Simulation summary

With r2SCAN, we obtain for an O atom (bonded to 2 In and 1 Zn; 3.95 Å from the defect) at interstitial H (charge -1; as a hydroxyl; nearest metals In at 2.6 Å, In at 2.7 Å, Ga at 2.7 Å, In at 2.8 Å and In at 3.0 Å) in amorphous InGaZnO_x (In/Ga/Zn molar ratio 2/1/2) (remark: not checked against measurements; a learned potential made the glass; it may ionize in a larger cell; metals trap two of the electrons, and in HSE06 such forms are almost never as stable as charge +1; includes a lasting rearrangement of the glass; without the cell's charged background, about 0.2 eV higher per unit of positive charge; with the core hole its sign may differ) an initial-state O 1s binding energy relative to the average for oxygen in the defect-free film of 0.36 eV and an O 1s binding energy shift in the initial-state approximation, relative to the same atom without the defect of 0.24 eV.
With harmonic transition-state theory on RPBE//rev-vdW-DF2, we obtain for Ru(acac)3* → Ru(acac)2* + acac* on CH3-modified Ru(10-15) (CH3 coverage 4.1 nm⁻²) (1.69 nm² cell, acac: acetylacetonate) (remark: any barrier to entering the layer is left out; may be too fast, as any rise to the separated fragments isn't counted) a log10 of the reactive sticking probability at 300 °C, assuming no blocking by the layer of -35.0.
Calculations on an adlayer of ZrCp on Al-terminated D023-ZrAl3(110) (supercell area of 1.47 nm²) with r²SCAN+rVV10//rev-vdW-DF2 (remark: not checked against measurements; a forced packing, past saturation; may be too high, as it was run without spin) yield a mean reaction energy per adsorbate for forming the adlayer from Zr(s), CH4(g) and H2(g), at 5.4 nm⁻² of 5.37 eV.
With r²SCAN with a full core hole, we obtain for an O atom (neighbours Ga at 1.87 Å (which has 4 O), Ga at 1.92 Å (4 O), Zn at 2.00 Å (4 O); 1.8 Å from the defect) at an O vacancy (charge +2; the missing O was bonded to 1 In, 1 Ga and 2 Zn; nearest metals Zn at 2.2 Å, Ga at 2.3 Å, Zn at 2.4 Å, In at 2.6 Å and Zn at 3.4 Å) in amorphous InGaZnO_x (In/Ga/Zn molar ratio 2/1/3) (broadening width 1 eV, energies corrected to reproduce the experimental peak in ZnO) (remark: such values missed their lab check; a learned potential made the glass) an O K-edge absorption onset at a cross section of 0.25 Mb of 532.29 eV, a normalized first moment of the O K-edge XAS spectrum over 528–548 eV of 538.48 eV, a location of the 1st of 2 maxima in the O K-edge absorption cross-section of 534.0 eV and an energy position of oxygen K-edge XANES peak 2 of 2 of 538.2 eV.
With HISS, we obtain for an N vacancy with added H near the interface of h-BN on monolayer MoS2 (1.8 Å into the h-BN from interface 1) (remark: one site in one model; includes a wider rearrangement of the stack; its depth differs with its charge; not checked against measurements) a binding energy with respect to atomic H (positive = exothermic binding), q = +1 → +1 of 1.65 eV and an atomic H binding energy (positive if bound), E_F at the CBM of single-layer MoS2 of 3.08 eV.
With HSE06-D3//r²SCAN+rVV10, we obtain for Pt(MeCp)Me3 adsorbed on bare hexagonal La2O3(0001) (coverage 0.83 per nm², intact) (remark: not checked against measurements) an adsorption energy, defined as E(adsorbate/surface) − E(surface) − E(free adsorbate) of -1.08 eV.
Calculations on the tantalum-indium pair (Ta_Hf–In_Hf) in m-HfO2 (charge +1, spin 1/2, about C1 symmetry, nucleus: O with 2 Hf at 2.14 to 2.23 Å and 1 In at 2.20 Å, with the most spin) with HSE06 yield a smallest-magnitude principal value of the ¹⁷O hyperfine tensor of 76.3 MHz, a ¹⁷O principal hyperfine coupling constant (middle by magnitude) of 77.6 MHz, a principal component of A(¹⁷O) with the largest absolute value of -295 MHz and a core correction A_1c to the ¹⁷O Fermi-contact hyperfine coupling of 105 MHz.
Calculations on an N atom (bonded to 2 C and Sn, and to Cu of the surface; one of 2 alike) of intact adsorbed Sn(NMe2)4 on pristine copper (111) substrate (adsorbate coverage of 0.67 per nm²) with PBEsol ΔSCF on r²SCAN+rVV10 geometries (remark: not checked against measurements; partly dissociated, with a bond stretched by over 18%; at best metastable, as a reacted form is lower) yield a N 1s BE shift vs. N bonded to 2 C and Sn in Sn(NMe2)4(g) (WF of adsorbate-free surface added) of -1.23 eV.
With RPBE ΔSCF on r²SCAN+rVV10 geometries, we obtain for a surface Co atom (bonded to 9 Co, and to Cl of the adsorbate; 0.1 Å above the adsorbate-free surface's top heavy atom; one of 2 alike) beside the adsorbed product of the step BCl3 → BCl2* + Cl* on bare Co(0001) (coverage 1.19 per nm²) (remark: its lab check passed, but had no case like this; its calibration, in a metal, may not carry over; the product may have lower forms; about the mean of a spin-split line) an E_B(Co 2p3/2) (E_F = 0, calibrated to one experimental line) of 778.11 eV.
Calculations on Ge on Si's site next to interstitial Fe in diamond cubic Si (Fd-3m) (net spin 3 μB at charge +1 and 2 μB at charge 0) with HISS (remark: the pair isn't bound at some charges) yield a mass-weighted displacement ΔQ between charge states +1 and 0 of 1.08 amu^½ Å and a max. atomic displacement, +1/0 of 0.10 Å.
With HSE06 on r²SCAN geometries, we obtain for an O atom (bonded to 1 In, 2 Ga and 1 Zn at 1.85 to 2.24 Å) in amorphous In-Ga-Zn oxide (In:Ga:Zn = 1:4:1) (defect-free, quenched sample 3) (remark: such values missed their lab check; a learned potential made the glass) a ¹⁷O quadrupolar coupling constant C_Q of -2.11 MHz.
Calculations on a Zn atom (bonded to 4 O; to 5 O without the defect; 2.32 Å from the defect) at an O vacancy (charge 0; the missing O was bonded to 1 Ga and 3 Zn; nearest metals Zn at 1.6 Å, Ga at 1.7 Å, Zn at 2.3 Å, Zn at 2.5 Å and In at 3.2 Å) in amorphous InGaZnO_x (In/Ga/Zn molar ratio 3/2/1) with r2SCAN (remark: such values missed their lab check; a learned potential made the glass) yield a ⁶⁷Zn quadrupole coupling constant (C_Q) of 32.4 MHz and an asymmetry parameter η of the electric field gradient tensor of 0.43.